When aluminum antimonate (P3121) is calculated with SevenNet-0 (machine-learned potential), the volume is 16.2 Å³ per atom.
We ran PBE on ordered ZnS0.5Se0.5 (P3m1) (+1.5% [11-20] uniaxial strain, lateral dimensions fixed) and found that its mean distance to the nearest neighbour is 2.400 Å, its shortest distance from Zn to its first shell of neighbours is 2.368 Å and its longest distance from Zn to its first shell of neighbours is 2.497 Å.